{"compound": "S_Si at the CoSi2(111)/Ti(0001) coincidence interface (Si-terminated CoSi2)", "system": "ground-state site, 1 solute atom / 0.86 nm², 7:12 surface-cell match, in-plane rotation 10.9°, strain in Ti -2.2% and -2.2%", "method": "r2SCAN", "remark": "an idealized interface, with no sites tried inside the Ti; the partner has distorted; the host has moments that may be an artifact; the interface was relaxed in a higher electronic state", "shortest S-Co distance from the solute [angstrom]": 2.26, "shortest S-Ti distance from the solute [angstrom]": 2.30, "shortest S-Si distance from the solute [angstrom]": 2.85, "QTAIM charge of the S solute [e]": -1.34, "m_Hirshfeld of the S solute [μ_B]": 0.01, "Voronoi polyhedral volume of the S solute atom [Å3]": 13.0}
{"compound": "S substituting for Si at the coincidence interface of Si-terminated CoSi2(111) with N-terminated wurtzite AlN(000-1)", "system": "site of lowest segregation energy, one solute atom per 1.10 nm², near-coincidence match of 9:13 surface cells, in-plane rotation 13.9°, misfit accommodated by straining AlN 0.7% and 0.7%", "method": "r2SCAN", "remark": "an idealized interface, with no sites tried inside the AlN", "shortest S-Co distance from the solute [angstrom]": 2.20, "shortest S-Si distance from the solute [angstrom]": 2.23, "QTAIM charge of the S solute [e]": -1.02, "Voronoi polyhedral volume of the S solute atom [Å3]": 14.7}
{"compound": "S substituting for Co at the coincidence interface of B20 CoSi(001) with Ru(0001)", "system": "ground-state site, 1 solute atom / 0.96 nm², 5:15 surface-cell match, in-plane rotation 11.6°, strain in Ru 2.5% and -1.4%", "method": "r2SCAN", "remark": "an idealized interface, with no sites tried inside the Ru; the host has moments that may be an artifact; the interface was relaxed in a higher electronic state", "shortest S-Co distance from the solute [angstrom]": 2.14, "shortest S-Ru distance from the solute [angstrom]": 2.16, "shortest S-Si distance from the solute [angstrom]": 2.30, "QTAIM charge of the S solute [e]": -0.81, "Voronoi polyhedral volume of the S solute atom [Å3]": 11.9}